Calculations on an O atom (bonded to 1 In, 1 Ga and 2 Zn at 1.90 to 2.23 Å) in amorphous InGaZnO4 (cooled at 270 K/ps) (defect-free, quenched sample 1) with r2SCAN with semicore states (remark: such values missed their lab check; a learned potential made the glass) yield a C_Q (e²qQ/h) of ¹⁷O of -2.10 MHz.